Calculations on trigonal Ca3 Ga3 Pt1 Sn2 (space group P31m, no. 157) with r²SCAN+SOC yield an electronic DOS in a window of about ±0.4 eV centered on the Fermi energy of 0.337 states/eV per atom. With PBEsol+DMFT, we obtain for tetragonal Cl2 Cs2 F4 Rh1 (space group I4/mmm, no. 139) a maximum long-time d-shell magnetic moment in the paramagnetic phase of 0.819 μ_B and a largest instantaneous d-shell moment m_inst of 1.356 μ_B. Calculations on neutral S on the Se site (site 8 of 9) in triclinic S1 Se9 Sn3 Ti2 (space group P1, no. 1) (30-atom cell, from the pure elements) with r²SCAN+D3(BJ) (remark: doubtful: it includes the strain energy of another functional's geometry) yield a formation energy E_f of -0.26 eV. With hybrid DFT (HSE06), we obtain for a Cd-on-Ag substitution (next to 8 Ag and 4 Sn) in orthorhombic Ag7 Ga2 In2 Sn1 (space group Cmmm, no. 65) (1 in 14) a substitution energy of 0.05 eV. Calculations on neutral Hf on the Nb site in trigonal Hf1 N4 Nb1 Ta2 (space group P3m1, no. 156) (32-atom cell, from the pure elements) with hybrid DFT (HSE06) (remark: doubtful: it includes the strain energy of another functional's geometry) yield a formation energy E_f of -1.10 eV. Calculations on the (001) surface of BaSnCuSe3 (space group P21/m) (8.6 Å film) with v2-sregTM yield a work function φ of 4.83 eV. Calculations on Ge substituting for C in trigonal silver fulminate (AgNCO) (space group R-3) (1 in 6) with DFT-LDA (remark: doubtful: it includes the strain energy of another functional's geometry) yield a substitution energy of 0.00 eV. Calculations on a neutral Bi vacancy defect in tetragonal Bi2 In1 Sr1 (space group P4/mmm, no. 123) (32-atom cell) with DFT (r2SCAN) yield an electronic DOS in a window of about ±0.4 eV centered on the Fermi energy of 0.451 states/eV per atom. Calculations on a (10-10) film of Na3Ba3AsSb2 (about 7 Å thick (on the ordered crystal's own axes), with Sr for the outermost Ba) with hybrid DFT (HSE06) yield a calculated VBM–CBM gap of 0.54 eV. Calculations on hexagonal Co1 Cu1 Ru2 (space group P-6m2, no. 187) with DFT (PBEsol) yield a B_0 of 260 GPa. With DFT (r2SCAN), we obtain for a K-on-Sr substitution in orthorhombic Ca2 N4 Sr1 W1 (space group Pmn2_1, no. 31) (1 in 4) a net spin magnetic moment per cell of 1 μ_B and a largest atomic spin magnetic moment of 0.169 μ_B. With hybrid DFT (HSE06), we obtain for rhombohedral Ga3 In4 Sb7 (space group R3, no. 146) a calculated widest band gap in the vicinity of the Fermi level of 0.424 eV and a calculated energy gap between occupied and unoccupied states of 0.424 eV.